Q: What does DFT (r2SCAN) give for trigonal Ge7 Nb10(10-11) surface (P-31m)?
A: The surface energy is 1.90 J/m2.

Task: estimate the DFT (r2SCAN) result for the (011) surface of SrLaHfTaO7 (Imma).
Answer: surface energy 1.36 J/m2

Q: What does DFT (r2SCAN) give for orthorhombic Ca1 Ge1 I4(010) surface (Cmmm)?
A: The surface energy is 0.14 J/m2.

Task: estimate the DFT (r2SCAN) result for monoclinic Ac1 Rh1 Si3(001) surface (C2/m) (another cut).
Answer: surface energy 1.23 J/m2

Task: estimate the DFT (r2SCAN) result for cubic Bi1 K1 O3 Rb2(111) surface (P213) (remark: may be polar).
Answer: surface energy 0.36 J/m2

Q: What does r2SCAN+rVV10 give for tetragonal Ga1 In3 N4(111) surface (I-42m) (remark: may be polar)?
A: The surface energy is 2.22 J/m2.

Task: estimate the DFT (r2SCAN) result for the (001) surface of LaPd5Hg2 (I4/mmm).
Answer: surface energy 0.99 J/m2

Q: What does DFT (r2SCAN) give for the (11-20) surface of MgZnS2 (P3m1)?
A: The surface energy is 0.57 J/m2.

Q: What does DFT (r2SCAN) give for tetragonal Nb1 O5 Ta1(105) surface (I41md)?
A: The surface energy is 1.24 J/m2.

Task: estimate the DFT (r2SCAN) result for chalcopyrite cadmium tin phosphide(211) surface (I-42d).
Answer: surface energy 0.73 J/m2

Q: What does DFT (r2SCAN) give for orthorhombic As1 Pt1 Sb1(011) surface (Pnma)?
A: The surface energy is 0.76 J/m2.

Q: What does DFT (r2SCAN) give for cubic In1 Si23(221) surface (Pm-3n)?
A: The surface energy is 1.14 J/m2.